First-principles data

GGA-PBEsol gives MgZrNi2In in Cmmm a calculated E$_{gap}$ of 0.00 eV.
PBE+D3(BJ) gives an aluminum substitutional on lead in PbCdI4 in R-3m (1 in 4) (remark: doubtful) a cell spin magnetic moment of 0.926 μ_B and a highest spin moment of any atom of 0.335 μ_B.
GGA-PBEsol gives the B1 CdO(001) surface (18.8 Å thick) a surface energy γ of 0.68 J m-2. When CdO (Fm-3m) is measured, the mean surface energy is 0.5 J/m² (rough surface enthalpy from heat of dissolution of powder, heat of solution calorimetry).
RPBE gives the trigonal Pb$_{2}$SnSe$_{3}$(11$\bar{2}$0) surface in P$\bar{3}$m1 (4.3 Å thick) (remark: doubtful: it includes the strain energy of another functional's geometry) a surface energy γ of 0.04 J m-2.
GGA-PBEsol predicts that Cl substituting for O (site 4 of 5) in La2Si2O7 in P21/m (1 in 28) has a cell spin magnetic moment of 0.999 μ_B and a highest spin moment of any atom of 0.103 μ_B.
GGA-PBEsol gives the hexagonal CoAg(11$\bar{2}$0) surface in P$\bar{6}$m2 (5.3 Å thick) a surface energy γ of 1.34 J m-2.
PBE0@PBE predicts that the rutile ZnF$_{2}$(110) surface (6.8 Å thick) has a calculated minimum direct energy gap of 6.712 eV. Experimentally, bulk ZnF2 (P42/mnm) has a band gap of 7.0 eV.
GGA-PBEsol predicts that the trigonal ordered AlAs$_{0.5}$Sb$_{0.5}$(11$\bar{2}$0) surface in P3m1 (4.2 Å thick) has a surface energy γ of 0.54 J m-2.